Simulation summary

DFT-PBEsol predicts that MoIr (P3̄m1, trigonal) has a density of 16.24 g/cm³, a mean distance to the nearest neighbour of 2.665 Å, a lattice constant a of 2.743 Å, a lattice constant c of 9.045 Å and a mean distance from the Mo site to its 12 nearest neighbours of 2.768 Å. DFT-PBEsol gives AlAg (P4/nmm, tetragonal) a density of 6.894 g/cm³, a mean distance to the nearest neighbour of 2.784 Å, a lattice constant a of 2.859 Å, a lattice constant c of 7.949 Å and a mean distance from the Al site to its 12 nearest neighbours of 2.825 Å. DFT-PBEsol predicts that zinc-blende gallium antimonide (under biaxial strain of +2.4% in the (001) plane) has a density of 5.436 g/cm³, a mean distance to the nearest neighbour of 2.669 Å, a shortest distance from Sb to its first shell of neighbours of 2.669 Å, a longest distance from Sb to its first shell of neighbours of 2.669 Å and a strain normal to the (001) plane of -2.255 %. As measured, unstrained GaSb (F-43m) has a density of 5.6137 g/cm³ (single crystal, 298 K). DFT-PBEsol gives Ni₃Pb₂O₂ (R3̄m, rhombohedral) a density of 9.427 g/cm³, a mean distance to the nearest neighbour of 2.107 Å, a lattice constant a of 5.438 Å, a lattice constant c of 12.84 Å and a mean distance from the O site to its 3 nearest neighbours of 1.875 Å.